Calculated properties

At the GGA-PBEsol level, amorphous Ta36Ti24N40 (melt-quenched) (remark: one sample is partly crystalline; a learned potential made the glass) shows a ρ of 10.8 g cm⁻³.
At the r²SCAN level, a Zn atom (bonded to 4 O at 1.96 to 2.06 Å) in a-In–Ga–Zn–O with cation ratio In:Ga:Zn = 2:1:3 (defect-free, melt-quenched sample 3) (remark: such values missed their lab check; a learned potential made the glass) shows a ⁶⁷Zn quadrupolar coupling constant C_Q of -16.7 MHz and an electric field gradient asymmetry parameter of 0.57.
According to RPBE on rescaled r²SCAN geometries, a free-standing 3.04 nm thick (111) film of ZrN (Fm-3m) (23 atomic layers, both faces Zr-terminated, in a competing nonmagnetic state) (remark: not checked against measurements; functionals differ widely on its moments; another spin state competes) has a ballistic Landauer conductance normalised to cross-sectional area (current parallel to [101̄], 300 K) of 0.702 ×10¹⁵ S/m² and a ballistic Landauer conductance normalised to cross-sectional area (current parallel to [12̄1], 300 K) of 0.704 ×10¹⁵ S/m².
At the HSE06 (partly with r²SCAN force constants) + T-matrix and Boltzmann transport level, C on In's site in zinc-blende InP (F-43m) (charge -1, C relaxed off the site, no free-carrier scattering, 1e20 defects/cm³, 300 K, relaxation-time approximation) (remark: the same calculation in r2SCAN missed its lab check on dopants that give free carriers; the defect's scattering is probably a little low; rough, as its electronic state depends on the k-points) shows a vibrational frequency below which modes carry 50% of the phonon heat flux of 0.90 THz and a phonon mean free path at 50% cumulative thermal conductivity of 710 nm.
At the harmonic transition-state theory on optB88-vdW//rev-vdW-DF2 level, the reaction SiI2N(CH3)2* → N(CH3)2* + SiI2* on Si-terminated Mo5Si3(110) (remark: the same calculation in rev-vdW-DF2 missed its lab check on barriers) shows a log10 of the forward rate coefficient in s⁻¹ at 200 °C of 8.5, a log10 of the forward rate coefficient in s⁻¹ at 300 °C of 9.4, a log10 of the forward rate coefficient in s⁻¹ at 400 °C of 10.1 and a log10(k_rev/s⁻¹) at 300 °C, per site at unit coverages of 2.6.
At the ωB97M-V/SMD//B3LYP-D4 level, the second transition state in the aqueous cleavage of the Ge-O bond of Ge(GeH3)(OH)2-OGeH3 (a cluster model of germanium's native oxide) by HCl (3 further explicit waters, etchant at 1 mol/L, its parts already together, associative path; at this point: Ge-O breaks) shows a bond order (Wiberg) of the Ge–O linkage to the departing fragment of 0.08, an IAO net charge q(Ge) of the central atom of 1.16 e and a q_IAO(leaving O) of -0.82 e.
At the rev-vdW-DF2 level, the reaction Ru(acac)2(CO)2* → Ru(acac)(CO)2* + acac* on Ru(0001) precovered with 23.9 B per nm² (1.59 nm² cell, acac: acetylacetonate) (remark: this method missed its lab check on clean surfaces' barriers; the surface itself rearranges; the search may have missed a lower arrangement of the layer; only an estimate, as no saddle converged; the clean surface's value is doubtful; it binds differently on the clean surface) shows a coverage-induced shift of the transition-state energy from its clean-surface value, both relative to the gas phase of 2.04 eV.
At the r²SCAN level, cubic SiC (F4̄3m, No. 216) (biaxial tension, εxx = εyy, σzz = 0, z ⊥ (100)) shows a frequency of the softest non-translational phonon mode in a small supercell under 24% biaxial strain (negative values denote imaginary modes) of 5.19 THz.
According to r²SCAN, polar Pca2₁ ZrO₂ with cation-site fractions of 6.25% Ca and 6.25% Mo (zero stress, single Zr₂₈Ca₂Mo₂O₆₄ SQS, single domain, axis 1 ∥ long axis, axis 3 ∥ P (fluorite reference)) (remark: not checked against measurements) has an e33 piezoelectric coefficient of -2.30 C m⁻², an e31 piezoelectric coefficient of -3.48 C m⁻², an e32 piezoelectric coefficient of -2.71 C m⁻², an e15 piezoelectric coefficient of -0.42 C m⁻² and an e24 piezoelectric coefficient of 0.78 C m⁻².
According to r²SCAN on HSE06 geometries, Tc on Sn's site in rutile SnO2 (P42/mnm) (charge +2, spin 1/2, about D2h symmetry, nucleus: Tc with 6 O at 1.89 to 1.93 Å, part of the defect and with the most spin) (remark: not checked against measurements) has an e²qQ/h of ⁹⁹Tc of -23.9 MHz.
According to r²SCAN on HSE06 geometries, Mg on Al's site next to a vacancy of O in θ-Al2O3 (C2/m) (charge 0, spin 1/2, on the O site with 3 Al at a mean 1.83 Å and the Al site with 6 O at a mean 1.93 Å, about C1 symmetry) (remark: this charge is never the stable one) has a net spin magnetization summed over all Al sites of 0.59 electrons, a net spin magnetization summed over all Mg sites of 0.11 electrons and a net spin magnetization summed over all O sites of 0.30 electrons.
According to TASK, (V_O + H) near the interface of GaN(0001) with overlying Al₂O₃ (a-Al₂O₃/GaN(0001) Ga-face, interface 1, 2.7 Å into the a-Al₂O₃) (remark: one site in one model; one charge is only metastable; the same calculation in HSE06 missed its lab check) has a Fermi level position above the GaN VBM where the stable charge state changes between +1 and 0 of 3.70 eV.
At the HSE06 on r²SCAN geometries level, an O atom (bonded to 2 Ga and 1 Zn; to 1 Ga and 2 Zn without the defect; 2.46 Å from the defect) at an O vacancy holding one H (charge +1; as H on metal; the missing O was bonded to 2 In and 1 Ga; nearest metals Ga at 1.7 Å, In at 2.2 Å, In at 2.3 Å, Ga at 3.0 Å and Zn at 3.1 Å) in low-density a-InGaZnO₄ (ρ = 4.75 g/cm³) (remark: such values missed their lab check; a learned potential made the glass; the sign means little, as η is near 1) shows a C_Q(¹⁷O) of -4.74 MHz.
According to optB88-vdW//rev-vdW-DF2, the reaction SiHN(CH3)2* → SiN(CH3)2* + H* on Co/Si-terminated CoSi2(110) (remark: not checked against measurements) has a ΔE of reaction with adsorbates at infinite separation of -0.20 eV.
According to binary-encounter-Bethe (BEB) theory on G0W0 levels//ωB97X-D3(BJ), gaseous SCl2 (name: sulfur dichloride) (remark: not checked against measurements) has a total ionisation cross section σ_ion for 10 eV electrons of 0.0586 Å², a total ionisation cross section σ_ion for 12 eV electrons of 0.401 Å², a total ionisation cross section σ_ion for 15 eV electrons of 1.60 Å², a total ionisation cross section σ_ion for 20 eV electrons of 4.16 Å², a total ionisation cross section σ_ion for 30 eV electrons of 7.52 Å² and a total ionisation cross section σ_ion for 50 eV electrons of 10.1 Å².
According to PBEsol ΔSCF on r²SCAN+rVV10 geometries, a Zr atom (in C6H18N3Zr; bonded to 3 N, and to 3 O of the surface) of the adsorbed product of the step O-H* + Zr(NMe2)4 → O-Zr(NMe2)3* + HNMe2 on (0001) face of hexagonal-phase La₂O₃ after hydroxylation, with OH at an areal density of 10.0 nm⁻² (surface coverage 0.83 nm⁻²) (remark: its lab check passed, but had no case like this; one of several forms of this termination; the surface is metastable, as it has a lower form; its calibration, in a metal, may not carry over; the product may have lower forms; a little less sure, as it converged slowly; less sure for a transition metal in a compound) has an EB(Zr 3d5/2) (adsorbate-free surface E_vac = 0, calibrated to one experimental line) of 183.60 eV.
According to LAK on r²SCAN geometries, an O atom (neighbours Zn at 2.09 Å (which has 4 O), In at 2.10 Å (3 O), In at 2.17 Å (6 O), In at 2.27 Å (6 O); 3.16 Å from the defect) at an O vacancy holding one H (charge 0; as H on metal; the missing O was bonded to 3 In; nearest metals In at 1.8 Å, In at 2.3 Å, In at 2.3 Å, Zn at 3.1 Å and In at 3.5 Å) in indium zinc oxide (amorphous, 2 In per 1 Zn) (remark: a learned potential made the glass; it may ionize in a larger cell; this form is never the stable one in HSE06) has a spin-up minus spin-down s-electron count in the atomic PAW sphere of 0.004 electrons and a p component of the local spin magnetization in the PAW sphere of 0.044 electrons.
According to r²SCAN+rVV10//rev-vdW-DF2, the reaction Al(CH3)2Cl* → Al(CH3)2* + Cl* on Al/Rh-terminated RhAl(110) precovered with 11.9 F per nm² (1.01 nm² cell) (remark: the same calculation in rev-vdW-DF2 missed its lab check on clean surfaces' barriers; the layer has a lower arrangement that the search missed; the surface itself rearranges; may include a further rebuilding of the surface; it binds differently on the clean surface) has a coverage-induced shift of the transition-state energy from its clean-surface value, both relative to the gas phase of 0.21 eV.
At the LDA on r²SCAN+rVV10 geometries level, a short-circuited metal-ferroelectric-metal capacitor of P4mm KNbO₃(001) with SrO-terminated SrMoO₃(001) as the metal (17 cation planes thick, ending in NbO2, cubic perovskite SrMoO3 strained to fit the film, started as one domain, polarity named as it started) (remark: the same calculation in HSE06 missed its lab check; the film split into two opposed domains, so its polarization and field are only means; sensitive to the k-mesh; carriers spilled into the film in r2SCAN+rVV10, so barriers and fields reflect a pinned band edge, not the interface; rough, as the potential in the film isn't linear) shows a Φn (P pointing away from the interface) of -0.41 eV, an electron Schottky barrier height with polarization pointing toward the interface of -0.42 eV, a hole barrier height for polarization directed away from the interface of 1.91 eV and a hole SBH at the interface on the head side of the polarization vector of 1.92 eV.
At the HISS level, the sulfur–hydrogen complex (S_O–Hᵢ) in monoclinic HfO₂ (P2₁/c, No. 14) (O site, CN = 3 (Hf), d_avg = 2.08 Å, M = 0 μB (q = +3), 1 μB (q = +2)) (remark: it has rearranged away from the named sites; a lower electronic state was found; one charge is never the lowest (negative U); the host also self-traps holes; such barriers missed their lab check, and real ones can be far lower) shows a classical hole-capture energy barrier from the crossing of the configuration-coordinate curves, initial charge +2 of 0.00 eV and a non-radiative hole-capture barrier by Marcus theory, starting from charge state +2 of 0.01 eV.
At the PBEsol on r²SCAN+rVV10 geometries level, (001)-oriented polar orthorhombic Hf₀.₅Zr₀.₅O₂ (space group Pca2_1) between short-circuited oxygen-terminated IrO₂(100) electrodes (8 cation planes thick, ordered alloy, rutile IrO2 strained to fit the film, abrupt single-domain model, polarization counted from cubic fluorite, with 1/2 O added and 1/2 H added for each outermost cation at its top interface) (remark: not checked against measurements) shows an energy per unit area for upward polarization relative to downward of -0.89 J m⁻².
According to HSE, the hafnium–oxygen complex (Hf_Si–Oᵢ) in β-Si₃N₄ (charge -1, spin 1/2, about C1 symmetry, nucleus: O with 1 Si at 1.79 Å, 1 Hf at 2.04 Å and 1 N at 2.06 Å, part of the defect and with the most spin) (remark: this charge is never the stable one) has a ¹⁷O isotropic hyperfine coupling constant of -39.2 MHz, a ¹⁷O anisotropic hfi parameter (A∥ − a)/2 of -81.0 MHz, a ¹⁷O CQ of -6.18 MHz, an asymmetry parameter η of 0.47, an atomic spin population (Voronoi partitioning) of 0.489 electrons and a site-projected net spin of s character (PAW sphere) of 0.008 electrons.
According to r²SCAN+rVV10, wz-GaN:Li,Zr with 12.5% Li and 25% Zr as percentages of all cation sites (cell relaxed to zero stress, single Ga₃₀Zr₁₂Li₆N₄₈ SQS, all units switched together via the layered hexagonal phase) has an average anion displacement relative to the cations of 1.095 angstrom and a path-averaged dynamical charge of the anion of -3.02 e.
At the ωB97M-V/C-PCM//B3LYP-D4 level, wet-chemical oxidation of the Si-C bond of Si(OH)₂F-CH₃ (low-k organosilicate cluster model) by aqueous CH3CO3H (reactants plus 3 explicit H2O, etchant conc. 1 M, multistep oxidative route) (remark: this method missed its lab check; in ωB97M-V/SMD it lies below a neighboring minimum, so is no barrier from that side) shows a Gibbs free energy of the first transition state (Si-O bond formation and H transfer) relative to the separated reactants at 25 °C of 72.2 kJ mol⁻¹.